First-principles data

At the r2SCAN+rVV10 level, P6_3/mmc MoSe2 (0001) on I4/mcm BaTe2 (100) shows a work of interfacial separation of 0.31 J m-2, a smallest cross-interface atomic separation of 3.10 Å and an interfacial dipole of -0.05 eV.